DFT results

K2PdS2 (potassium palladium sulfide) [Cmc21] was studied in PET-OMAD-S (machine-learned potential), where its E_f equals -0.93 eV atom⁻¹.